In the lab, Mg2GeO4 (Fd-3m) shows a density of 4.389 g/cm³ (spinel, single crystal, 298 K). In the lab, Mg2GeO4 (spinel, Fd-3m) shows an optical gap of 5.1 eV (film, spectroscopic ellipsometry). Calculations on Mg2GeO4 (Fd-3m) with HSE06 hybrid DFT yield a theoretical E_g (direct) of 5.25 eV, a theoretical fundamental gap including spin–orbit effects of 5.24 eV, a ρ_calc of 4.39 g/cc and a ΔE vs. competing phases of -14 meV per atom. Calculations on scheelite-type HfGeO4 with HSE06 hybrid DFT yield a theoretical E_g (direct) of 6.40 eV and a theoretical fundamental gap including spin–orbit effects of 6.24 eV.